Computed values

When one impact of a neutral 35 eV Ar atom on MgO(100) surface without adsorbates (incident along the normal, aimed at a point 0.1 Å from the middle of the widest gap between the top atoms, on a line that passes 1.40 Å from O at the top and 1.45 Å from Mg at the top, slab at 0 K) is calculated with r²SCAN molecular dynamics (remark: not checked against measurements; one trajectory, not a mean), the exit angle of the reflected Ar (from the normal) is 17 degrees and the scattering angle of the reflected Ar (from its incident direction) is 163 degrees.